Computed values

When C26H10F4S4 (P21/c) (P = 1.5 GPa) is calculated with HSE06+D3(BJ) (remark: doubtful), the directional harmonic mean hole mass ⟨1/mh*⟩⁻¹ is 4.342 mₑ.
When ScBi3Fe2O9 (C2/m) is calculated with GGA-PBEsol, the heat of formation is -1.49 eV per atom.
When Ta2WMo5 (I4/mmm) is calculated with GGA-PBEsol, the heat of formation is -0.13 eV per atom.
When Mn2CrSi (I4/mmm) is calculated with LDA (remark: doubtful), the elastic constant C13 is 229.0 GPa, the elastic constant C33 is 287.8 GPa, the elastic constant C44 is 70.71 GPa, the maximum atom-resolved spin moment is 1.214 μ_B, the MAE (positive for easy axis) is 0.005 meV/atom and the volumetric magnetocrystalline anisotropy Kmc (positive for easy axis, negative for easy plane) is 0.068 MJ/m³.